First-principles data

At the r2SCAN+rVV10 level, a CoSn2(101) [I4/mcm]/BaO2H2(001) [P21/c] junction shows a shortest distance across of 2.16 Å and an interface dipole of 2.15 eV.
According to r2SCAN+rVV10, Pm-3m LaCd(110) on Pmc21 ScAlN2(110) [wurtzite (10-10)] has a shortest distance across of 2.30 Å and an interface dipole of 0.88 eV.
According to r2SCAN+rVV10, I4/mcm TiSb2(112) on Cmc21 Mg2PN3(100) has a shortest distance across of 2.17 Å and an interface dipole of 2.57 eV.
According to r2SCAN+rVV10, a Mo2C(111) [Pbcn]/YCuS2(100) [Pnma] junction has a shortest distance across of 2.39 Å and an interface dipole of -0.25 eV.
At the r2SCAN+rVV10 level, a VRh3(111) [Pm-3m]/CuPN2(100) [I-42d] junction shows a shortest distance across of 1.84 Å and an interface dipole of 0.40 eV.
According to r2SCAN+rVV10, a TaRu(101) [P4/mmm]/ZnSb2O6(100) [P42/mnm] junction has a shortest distance across of 2.01 Å and an interface dipole of -1.40 eV.
At the r2SCAN+rVV10 level, a Zr3Te(101) [I-4]/Li2Se(110) [Fm-3m] junction shows a shortest distance across of 2.62 Å and an interface dipole of 0.38 eV.
At the r2SCAN+rVV10 level, a CoGe(001) [C2/m]/Sr3Ti2O7(001) [I4/mmm] junction shows a shortest distance across of 1.84 Å and an interface dipole of 2.52 eV.